Simulation summary

In-Ga-O in the amorphous phase (In:Ga at. ratio 1:2), In atom (bonded to 5 O; 3.94 Å from the defect) at an O vacancy (charge 0; the missing O was bonded to 4 Ga; nearest metals Ga at 1.8 Å, Ga at 2.1 Å, Ga at 2.3 Å, Ga at 2.3 Å and Ga at 3.2 Å)
functional: r²SCAN
remark: such values missed their lab check, which had only other elements; a learned potential made the glass
C_Q(¹¹⁵In): -289 MHz
quadrupolar asymmetry: 0.19

TiO2:Y,W (rutile, 2 Y_Ti + 1 W_Ti in 8 f.u.), lowest arrangement found, stress-free, space group Imm2, the ideal rutile cell's axes a ≤ b
functional: LDA
remark: not checked against measurements; the cell is polar, so this may be a frozen ferroelectric's response; undoped rutile TiO2 comes out much too soft; includes local shifts around the defects
ionic polarisation (point-charge model, formal valences): 12.0 μC cm⁻²

surface reaction SiHI2_ads → SiI2_ads + H_ads on single-crystal Cu(111)
functional: harmonic transition-state theory on optB88-vdW//rev-vdW-DF2
remark: the same calculation in rev-vdW-DF2 missed its lab check on barriers; only an estimate, as no saddle converged; a reactant or product has no intact minimum
log10(k_rev/s⁻¹) at 300 °C, per site at unit coverages: 13.1

gas-phase addition MoO2(acac)2 + SiH4 → MoH(O)(SiH3O)(acac)2, acac: acetylacetonate
functional: ωB97X-D3(BJ)
charge on the molybdenum centre in the product by Hirshfeld partitioning: 0.87 e
charge on the silicon centre in the product by Hirshfeld partitioning: 0.34 e

gas-phase reaction AlMe2(OEt) → AlMe2(OH) + C2H4
functional: r2SCAN-D4//PBE0-D3(BJ)
remark: not checked against measurements
heat of reaction at 298 K (ΔH, negative if exothermic): 58.2 kJ/mol

fluorinated monoclinic ZrO2(001) with 7.5 × 10¹⁴ bridging F atoms/cm², surface Zr atom (bonded to 5 O and 2 F; 1.4 Å below the surface's top heavy atom; one of 4 alike)
functional: PBEsol ΔSCF on r2SCAN+rVV10 geometries
remark: its lab check passed, but had no case like this; its calibration, in a metal, may not carry over; less sure for a transition metal in a compound
E_B(Zr 3d5/2) (E_vac = 0, calibrated to one experimental line): 187.69 eV

the reaction WCl5(g) + 13/2 SiHCl3(g) → WSi2(s) + 9/2 SiCl4(g) + 13/2 HCl(g)
functional: rev-vdW-DF2
remark: this method missed its lab check, putting depositions too far uphill
ΔE_elec of reaction: 0.87 eV
Gibbs free energy of reaction at 200 °C and 1 bar partial pressure of each gas: -0.85 eV
Gibbs free energy of reaction at 300 °C and 1 bar partial pressure of each gas: -1.18 eV
Gibbs free energy of reaction at 400 °C and 1 bar partial pressure of each gas: -1.52 eV

C (Fd-3m), N on C's site, neutral, 1 unpaired electron, 1e20 defects/cm³
functional: PBEsol (partly with r2SCAN force constants) + T-matrix and Boltzmann transport
remark: the same calculation in r2SCAN missed its lab check; leaves out scattering by the defect's spin or reorientation; from a small supercell, whose images affect the defect strongly
reduction in lattice thermal conductivity at 300 K: 51 %
300 K thermal resistivity rise due to defects: 0.45 m K/kW

amorphous InGaZnO4 cooled from the melt at 3 K/ps, In atom (bonded to 4 O; to 5 O without the defect; 3.78 Å from the defect) at an O vacancy holding one H (charge -1; as H on metal; the missing O was bonded to 1 In, 1 Ga and 2 Zn; nearest metals Ga at 1.7 Å, Zn at 1.9 Å, In at 2.4 Å, Zn at 2.5 Å and Ga at 3.5 Å)
functional: r²SCAN
remark: such values missed their lab check, which had only other elements; a learned potential made the glass; it may ionize in a larger cell; metals trap two of the electrons, and in HSE06 such forms are almost never as stable as charge +1
C_Q(¹¹⁵In): 191 MHz
quadrupolar asymmetry: 0.17

β-Ga2O3(001) slab in vacuum (8 cation layers, bulk space group C2/m), indexed on a 12.2 × 3.0 × 5.8 Å cell, bare
functional: one-shot HSE06 on r2SCAN+rVV10 orbitals and geometries
remark: not checked against measurements
γ_surf (mean of both faces): 1.4 J m⁻²
energy relative to the bulk β (C2/m) phase: 210.7 meV per cation

Si(001) 2×1 surface, H-terminated away from the reaction site, with one P atom immediately beneath the site, reaction Si2H6(g) → SiH3* + SiH3* (dissociative adsorption) at the two atoms of one dimer (bare Si and bare Si), 2.36 nm² cell
functional: rev-vdW-DF2//r2SCAN+rVV10
remark: not checked against measurements
adsorption energy prior to reaction, negative for binding: -0.44 eV
reaction energy relative to the separated reactants: -1.64 eV

model of the native oxide film on cobalt, wurtzite CoO(0001) with bridging OH at a surface density of 5.7 nm⁻², reaction O-H* + HfCl4 → O-HfCl3* + HCl at a full inhibitor layer of aniline (bound by aniline + OH* → C6H6N* + H2O; 3.6 per nm²), less one molecule per cell,, 1.40 nm² cell
functional: r2SCAN+rVV10
remark: not checked against measurements; from a constrained structure, not a true saddle; the true top may be higher
ΔE‡ relative to the separated reactants: -1.69 eV
barrier height measured from the adsorbed state: 1.05 eV
shift of the transition-state energy by the inhibitor, inhibited less uninhibited surface, each at its best site: 0.82 eV

hydroxylated (-111) face of monoclinic-phase HfO2 bearing 2.3 terminal and 2.3 bridging OH groups per square nanometer, N atom (bonded to H and 2 Si, and to Hf of the surface; donating an H bond to O) of intact adsorbed SiMe3(NHSiMe3), coverage 0.76 per nm²
functional: r2SCAN on r2SCAN+rVV10 geometries
Bader atomic charge q(N) in the electronic ground state: -1.97 e
Bader charge on N in the core-hole state, including the charge of the hole: -1.58 e
increase in the adsorbate's Bader electron population with the core hole (an overestimate of the charge transfer): 0.18

model 2 of the SiO2/Si(001) interface, Si dangling bond (backed by three Si, a model of the Pb1 centre) near the interface, 1.1 Å into the Si from interface 2, Fermi level at the VBM of Si, against H2 molecules
functional: HSE
remark: one site in one model; not checked against measurements
ΔE_f (q = +1) from the H-terminated site: 0.98 eV
ΔE_f (q = 0) from the H-terminated site: 1.04 eV
ΔE_f (q = -1) from the H-terminated site: 2.16 eV

zircon-type HfSiO4, F_O defect, charge 0, spin 1/2, about Cs symmetry, nucleus: Hf with 8 O at 2.11 to 2.26 Å, 4.82 Å from the atom with the most spin
functional: HSE
remark: this charge is never the stable one; the isotropic part lacks core polarization
¹⁷⁷Hf principal hyperfine coupling constant (smallest in magnitude): 16.8 MHz
¹⁷⁷Hf HFC principal value A_ii (second largest in magnitude): 17.0 MHz
principal component of A(¹⁷⁷Hf) with the largest absolute value: 20.6 MHz

amorphous oxide with a metal composition of In:Ga:Zn = 1:1:4, Ga atom (bonded to 4 O; 2.85 Å from the defect) at interstitial H (charge -1; as a hydroxyl; nearest metals Zn at 2.4 Å, Zn at 2.5 Å, Ga at 2.5 Å, Ga at 2.8 Å and In at 3.2 Å)
functional: r²SCAN
remark: such values missed their lab check; a learned potential made the glass; it may ionize in a larger cell; metals trap two of the electrons, and in HSE06 such forms are almost never as stable as charge +1; includes a lasting rearrangement of the glass
quadrupole interaction constant C_Q of the ⁷¹Ga nucleus: -12.8 MHz
quadrupolar asymmetry: 0.23